| crystal | symmetry | theory | computed excess of the least direct gap over the band gap by DD-RSH-CAM [eV] |
|---|---|---|---|
| TlAgSe | Pnma | DD-RSH-CAM with spin-orbit coupling | 0.21 |